Simulation summary

Compound  Symmetry  Case  Functional  Remark  Q at fixed vacancy concentration [eV]
MoP  P-6m2, hexagonal  bismuth diffusion by exchange with a vacancy, on P's site, paired with a vacancy of P  RPBE on r²SCAN geometries  the same calculation in r2SCAN missed its lab check  2.27
Nb$_{4}$N$_{3}$  I4/mmm, tetragonal  cadmium diffusion by exchange with a vacancy, on Nb's site, paired with a vacancy of Nb  optB86b-vdW on r²SCAN geometries  the same calculation in r2SCAN missed its lab check  3.20